Computed values

compound; symmetry; case; functional; remark; result
monoclinic hafnium dioxide; -; nitrogen-nitrogen pair (N_O–N_O); HSE06 hybrid DFT; "N_O–N_O(+6) may not be converged; the host may rearrange around N_O(+6); N_O(+6) may not be converged"; Eb (Fermi level at the host's own trapped hole's level, > 0 is attractive) -1.91 eV
beta-gallia; -; titanium-nitrogen pair (Ti_Ga–N_O); r2SCAN meta-GGA; N_O–Ti_Ga(+4) may not be converged; Eb (N_O••• + Ti_Ga• -> (N_O–Ti_Ga)••••, > 0 is attractive) -1.53 eV
monoclinic zirconium oxide; -; vacancy-hafnium pair (Va_Zr–Hf_Zr); r2SCAN meta-GGA; "the host may rearrange around Hf_Zr–v_Zr(0); Hf_Zr–v_Zr can rearrange into a lower defect; the host may rearrange around v_Zr(0); v_Zr can rearrange into a lower defect"; Eb (Hf_Zr× + Va_Zr× -> (Hf_Zr–Va_Zr)×, > 0 is attractive) 0.02 eV
theta-aluminium oxide; -; vacancy-nitrogen pair (Va_Al–N_O); HSE06 hybrid DFT; "N_O–v_Al(-3) may not be converged; N_O–v_Al can rearrange into a lower defect; v_Al(-3) may not be converged"; Eb (N_O× + Va_Al′′′ -> (N_O–Va_Al)′′′, > 0 is attractive) -0.03 eV
alpha-quartz silicon dioxide; No. 154; zirconium-carbon pair (Zr_Si–C_O); PBE0; the host may rearrange around C_O–Zr_Si(+1); Eb (C_O• + Zr_Si× -> (C_O–Zr_Si)•, > 0 is attractive) 1.01 eV
4H-carborundum; -; missing carbon atom complexed with a vanadium-for-silicon substitution; r2SCAN meta-GGA; -; "Eb (V_Si× + Va_C•• -> (V_Si–Va_C)••, > 0 is attractive) 0.76 eV; Eb (V_Si× + Va_C• -> (V_Si–Va_C)•, > 0 is attractive) 1.98 eV; Eb (V_Si× + Va_C× -> (V_Si–Va_C)×, > 0 is attractive) 2.39 eV; Eb (V_Si′ + Va_C× -> (V_Si–Va_C)′, > 0 is attractive) 2.90 eV; Eb (V_Si′ + Va_C′ -> (V_Si–Va_C)′′, > 0 is attractive) 2.79 eV"
wurtzite gallium(III) nitride; No. 186; fluorine-boron pair (F_N–B_Ga); HSE06 hybrid DFT; -; "Eb (B_Ga× + F_N•• -> (B_Ga–F_N)••, > 0 is attractive) 1.20 eV; Eb (B_Ga× + F_N× -> (B_Ga–F_N)×, > 0 is attractive) 1.17 eV"